DFT results

With r²SCAN+rVV10 with HSE06 band edges, we obtain for interstitial Na in In4AsP3 (P-43m) (an ordered alloy, in the growth that favours it most, with chemical potentials relative to the elements of -0.7 eV for Na) (remark: a lower state may be missing; not checked against measurements) a formation energy E_f of the defect with charge +1 for a Fermi level at the top of the valence band of -0.09 eV and a defect formation energy at mid-gap of 0.48 eV.
Calculations on an O atom (in C6H15O3Si; bonded to C and Si; accepting an H bond from O; one of 3 alike) of the adsorbed product of the step O-H* + Si(OEt)4 → O-Si(OEt)3* + EtOH on hydroxylated α-Al2O3(0001) termination with 15.3 μ-OH/nm² (0.73 nm⁻² coverage) with r²SCAN ΔSCF on r²SCAN+rVV10 geometries (remark: not checked against measurements; the product may have lower forms) yield a ΔBE(O 1s) vs. O bonded to C and Si in TEOS(g) of -0.71 eV, an initial-state part of the O 1s shift (relative to O bonded to C and Si in gaseous Si(OEt)4) of 0.17 eV and a final-state (screening) part of the O 1s shift (relative to O bonded to C and Si in gaseous Si(OEt)4) of -0.88 eV.
With r²SCAN-D4//ωB97X-D3(BJ), we obtain for gaseous Ru(O2CH)3 (name: tris(formato)ruthenium) (remark: not checked against measurements) an IE_v of 8.70 eV, an IE_ad of 8.54 eV, an electron affinity (vertical) of 1.74 eV, an adiabatic electron affinity Eea of 1.97 eV and an anion VDE of 2.21 eV.
Calculations on an O atom (bonded to 1 In, 2 Ga and 1 Zn; 2.89 Å from the defect) at an O vacancy (charge 0; the missing O was bonded to 2 In, 1 Ga and 1 Zn; nearest metals In at 1.8 Å, Zn at 1.9 Å, Ga at 2.2 Å, In at 2.7 Å and Zn at 3.2 Å) in amorphous InGaZnO4 with HSE06 on r²SCAN geometries (remark: such values missed their lab check; a learned potential made the glass) yield a C_Q(¹⁷O) of -2.87 MHz.